[PBEsol (partly with r2SCAN force constants) + T-matrix and Boltzmann transport] zinc-blende gallium monoarsenide, Au at an interstitial site, charge state +1, free-carrier scattering neglected, defect concentration 1 × 10²⁰ cm⁻³ (remark: the same calculation in r2SCAN missed its lab check on dopants that give free carriers; the defect's scattering is probably a little low; rough, as an atom is too loosely held to be harmonic): mean phonon scattering rate at 0.5 THz due solely to defect-induced IFC changes = 0.070 ns⁻¹, mean phonon scattering rate at 1 THz due solely to defect-induced IFC changes = 1.9 ns⁻¹, mean phonon scattering rate at 1.5 THz due solely to defect-induced IFC changes = 73 ns⁻¹, mean phonon scattering rate at 2 THz due solely to defect-induced IFC changes = 84 ns⁻¹, mean phonon scattering rate at 3 THz due solely to defect-induced IFC changes = 77 ns⁻¹, mean phonon scattering rate at 4 THz due solely to defect-induced IFC changes = 120 ns⁻¹
[transition-state theory with Eckart tunneling on PBE0-D3(BJ)//ωB97X-D3(BJ)] protolytic elimination of CH4 from Si(CH3)2(NH2)2 + NH3 to form Si(CH3)(NH2)3 in the gas phase (remark: the same calculation in ωB97M-V missed its lab check on rates): log10 of the high-pressure-limit rate constant (cm³ molecule⁻¹ s⁻¹) at 100 °C = -37.7, log10 of the high-pressure-limit rate constant (cm³ molecule⁻¹ s⁻¹) at 200 °C = -32.9, log10 of the high-pressure-limit rate constant (cm³ molecule⁻¹ s⁻¹) at 300 °C = -29.6, log10 of the high-pressure-limit rate constant (cm³ molecule⁻¹ s⁻¹) at 400 °C = -27.3
[HSE06 on r2SCAN geometries] amorphous In-Zn oxide (In:Zn = 5:1), O atom (bonded to 2 In and 2 Zn; 3.73 Å from the defect) at interstitial H (charge +1; as a hydroxyl; nearest metals Zn at 2.3 Å, Zn at 2.3 Å, In at 2.5 Å, In at 2.6 Å and In at 2.7 Å) (remark: such values missed their lab check; a learned potential made the glass): ¹⁷O quadrupolar coupling constant C_Q = -1.49 MHz
[r2SCAN ΔSCF on r2SCAN+rVV10 geometries] HfO2(-111) (monoclinic, hydroxylated, 2.3 terminal OH nm⁻² + 2.3 bridging OH nm⁻²), C atom (bonded to H and C, and to O of the surface) of intact adsorbed C2H2, surface coverage 0.76 nm⁻² (remark: not checked against measurements; a bond of the surface opens): C 1s core-level shift with respect to C bound to H and another C in gaseous C2H2 = -0.87 eV, ΔE_B^IS(C 1s) with respect to C bound to H and C in gaseous C2H2 = 1.39 eV, C 1s CLS final-state component relative to gas-phase C2H2 C bound to H and C = -2.26 eV
[PBEsol on r2SCAN geometries] columbium carbide (space group #225), Si diffusing by the vacancy mechanism, substituting for C, as a complex with a vacant C site (remark: the same calculation in r2SCAN missed its lab check; the ideal crystal is unstable in this method): activation energy for diffusion with a frozen-in vacancy concentration = 2.45 eV
[HISS] monoclinic zirconium(IV) oxide, Sb incorporated on the Zr sublattice, N↑ − N↓ equivalent to 1 μB at q = 0 and 0 μB at q = -1 (remark: one charge is never the lowest (negative U); the host also self-traps holes; such barriers missed their lab check, and real ones can be far lower): ΔE_b for hole capture, q = -1 (classical, from potential energy curves along the configuration coordinate) = 1.24 eV, E_b (Marcus), hole capture, q = -1 = 0.81 eV
[r2SCAN+rVV10] pristine Ru(0001), band of the rock of CH3 bonded to C (the 3rd highest in wavenumber of 4 such; 2 modes per cell) at the reacting site after the step ZnEt2 → ZnEt* + Et*, in-plane cell area of 1.0 nm² (remark: not checked against measurements; the product may have lower forms): absolute IR intensity A per cell (E-field perpendicular to the surface) = 0.1 km/mol
[r2SCAN+rVV10 on rescaled rev-vdW-DF2 geometries] layer of atomic H on the Si-terminated C49-TiSi2(021) surface, axes a < c < b, 9.8 H atoms/nm² (remark: the same calculation in rev-vdW-DF2 missed its lab check on pure metals; the real surface would probably be partly covered by its own adatoms): mean adsorption energy per H atom relative to gaseous ½ H2, negative if exothermic = -0.27 eV